DFT results

Ga substituting for Si near the SiO2/Al0.25Ga0.75N interfaces on both polar faces, 1.2 Å from the N-face Al0.25Ga0.75N (000-1) interface (interface 2) into the amorphous SiO2, bonded to 1 N + 3 O / r2SCAN (remark: one site in one model; a metastable level in HSE06; includes a wider rearrangement of the stack; involves a charge at which the stack's own anions bond to each other; the same calculation in HSE06 missed its lab check) / thermodynamic charge transition level ε(+1/0) referenced to the Al0.25Ga0.75N valence band maximum: 1.42 eV